* amorphous InGaZnO₄ with a low mass density of 5.24 g cm⁻³, O atom (bonded to 1 In, 1 Ga and 1 Zn; 3.08 Å from the defect) at an O vacancy holding one H (charge +1; as H on metal; the missing O was bonded to 2 Ga and 1 Zn; nearest metals Ga at 1.8 Å, Ga at 1.9 Å, Zn at 2.6 Å, Zn at 3.0 Å and Zn at 3.2 Å): DFT-r2SCAN (remark: not checked against measurements; a learned potential made the glass; without the cell's charged background, about 0.2 eV higher per unit of positive charge; with the core hole its sign may differ) initial-state chemical shift of the O 1s binding energy from its mean in the defect-free film -0.68 eV, initial-state contribution to the O 1s binding energy shift, referenced to the same atom with no defect present 0.06 eV